DFT (r2SCAN) gives the (100) surface of tetragonal ScNbSi (space group I4/mmm) (film 7.7 angstroms in thickness) a density of states within about 0.2 eV of the Fermi level of 1.036 states/eV per atom. DFT (r2SCAN) gives a neutral vacancy on the Al sublattice (V_Al) (next to 1 Al and 2 Ge) in orthorhombic La2Al2Ge (space group Cmcm) (supercell size: 30 atoms, reference: pure elements) a formation energy of 1.58 eV. hybrid DFT (HSE06) predicts that the (11-20) surface of rhombohedral CdZn2S2Se (space group R3m) (film 9.8 angstroms in thickness) has a calculated band gap of 2.72 eV. rVV10 predicts that a neutral vacancy on the Se sublattice (V_Se) (next to 3 Hg) in rhombohedral SnHgSe2 (space group R3m) (supercell size: 28 atoms, reference: pure elements) has a formation energy of 1.20 eV. DFT (PBEsol) gives neutral antisite Mg on the Al sublattice (Mg_Al) in trigonal Mg3Pd4Al2 (space group P-3m1) (supercell size: 36 atoms, reference: pure elements) a formation energy of 0.43 eV. DFT (r2SCAN) gives the (001) surface of monoclinic Tl2ReCl2Br4 (space group C2/m) (film 17.7 angstroms in thickness) (remark: not the ground state) an electron affinity of 4.67 eV. r2SCAN+SOC predicts that Zn on the Ga site (Zn_Ga) (site 3 of 4) in monoclinic Ga4Al3AsSb6 (space group Cm) (on 1 of 12 sublattice sites) (remark: doubtful: it includes the strain energy of another functional's geometry) has a substitution energy of 0.50 eV. MACE-MPA-0 (machine-learned potential) predicts that tetragonal GaBi2 (space group I4/mmm) has a bulk modulus of 50 GPa. v2-sregTM gives the (100) surface of orthorhombic MnCo (space group Pmma) (film 9.7 angstroms in thickness) a calculated band gap of 0.00 eV. DFT (LDA) predicts that neutral antisite Nb on the Zr sublattice (Nb_Zr) in rhombohedral Zr2Nb2C3 (space group R-3m) (supercell size: 28 atoms, reference: pure elements) (remark: doubtful: it includes the strain energy of another functional's geometry) has a formation energy of 0.49 eV. hybrid DFT (HSE06) gives Ge substituting for Ni in MgNi2O4 (space group Cmcm) (1 in 12) (remark: doubtful: it includes the strain energy of another functional's geometry) a substitution energy of -3.29 eV. HSEsol gives a (001) film of GaBr2 (about 10 Å thick) an electron affinity of 3.40 eV. DFT (PBEsol) predicts that hexagonal SrIn2N2 (space group P6_3/mmc) has a bulk modulus of 98 GPa. hybrid DFT (HSE06) predicts that the (110) surface of Fr3Bi (space group Fm-3m) (13.3 Å film) (remark: doubtful: this k-mesh is coarse for a metal) has an ionization potential of 2.23 eV. MS0 predicts that Rh on the Co site (Rh_Co) in XA-type Fe2CoSi (on 1 of 8 sublattice sites) (remark: doubtful: it includes the strain energy of another functional's geometry) has a substitution energy of -0.09 eV. PET-OMat-S (machine-learned potential) gives a neutral vacancy on the C sublattice (V_C) in rhombohedral Hf2CSn (space group R-3m) (supercell size: 28 atoms, reference: pure elements) a formation energy of 3.27 eV. TASK gives the (11-20) surface of rhombohedral Mg2Pb2SnS5 (space group R-3m) (film 5.9 angstroms in thickness) an ionization potential of 3.93 eV. DFT (r2SCAN) gives Fe substituting for In in In2Si2O7 (space group Fd-3m) (1 in 8) a lattice constant a of 9.397 Å, a mean distance from the doped site to its 2 nearest neighbours of 1.913 Å and a change in volume per atom of -1.091 %. DFT (PBEsol) predicts that Nb on the Ta site (Nb_Ta) in tetragonal TaVMo6 (space group P4/mmm) (on 1 of 4 sublattice sites) has a density of states within about 0.4 eV of the Fermi level of 0.535 states/eV per atom. hybrid DFT (HSE06) predicts that scheelite-type YAsO4 (space group I41/a) has a calculated band gap of 6.10 eV. DFT (LDA) gives In substituting for Ti in Ba2ZrTiO6 (space group Fm-3m) (1 in 4) (remark: doubtful) a net spin moment of the cell of 0.032 μB and a largest spin moment on one atom of 0.002 μB. HISS gives V substituting for W in Nb4W2C5 (space group C2) (16.7% V) a density of states within about 0.4 eV of the Fermi level of 0.302 states/eV per atom. hybrid DFT (HSE06) gives the (101) surface of tetragonal Rh4Pt5Zn (space group P4/mmm) (film 5.4 angstroms in thickness) a work function of 5.09 eV. DFT (PBEsol) gives monoclinic Ir3Rh3Co10 (space group C2) a volume of 11.7 Å³/atom. DFT (PBEsol) gives orthorhombic TiV2Ir (space group Ama2) a density of states within about 0.2 eV of the Fermi level of 0.742 states/eV per atom, a shear modulus (Hill average) of 107.9 GPa, a Young's modulus (Hill average) of 280.2 GPa, a Poisson's ratio (Hill average) of 0.299, a longitudinal speed of sound in a polycrystal of 6.051 km/s and a transverse speed of sound in a polycrystal of 3.241 km/s. hybrid DFT (HSE06) gives a neutral Zn self-interstitial (Zn_i) in tetragonal Cr4ZnGaS8 (space group I-4m2) (periodic cell with 28 atoms) a density of states within about 0.4 eV of the Fermi level of 0.123 states/eV per atom, a spin polarisation near the Fermi level of 66.56 %, a net spin moment of the cell of 25.7 μB and a largest spin moment on one atom of 3.430 μB. hybrid DFT (HSE06) predicts that the (110) surface of vacancy-ordered double perovskite Rb2PdBr6 (space group Fm-3m) (7.3 Å film) has a calculated band gap of 2.01 eV. hybrid DFT (HSE06) predicts that Cr2TaNbF12 (space group I4/mmm) has a calculated band gap of 0.00 eV. DFT (LDA) gives S on the Sb site (S_Sb) (next to 3 Al and 1 In) in monoclinic In4Al3P5Sb2 (space group Cm) (on 1 of 4 sublattice sites) a calculated gap between filled and empty levels of 0.000 eV. DFT (r2SCAN) predicts that Al on the Fe site (Al_Fe) in beta-FeB4O7 (on 1 of 4 sublattice sites) has a net spin moment of the cell of 11 μB. r2SCAN+SOC gives the (110) surface of RuH (space group Fm-3m) (8.4 Å film) a density of states within about 0.2 eV of the Fermi level of 0.597 states/eV per atom. RPA@r2SCAN gives rhombohedral Ta2WB6 (space group R-3m) an energy of mixing from TaB2 and WB2 in the P6/mmm structure of 0.589 meV/atom.